DFT results

Mg4IrPdSi2 in P-6m2, (10-11) surface, ending in MgSi over Pd by DFT (r2SCAN) → work function Φ 3.80 eV